Calculated properties

CH2CCHCCH* on Mo(321) | rev-vdW-DF2 | shortest bond from adsorbate C to surface Mo: 2.16 Å | longest C-H bond length within the adsorbate: 1.11 Å | longest C-C bond length within the adsorbate: 1.46 Å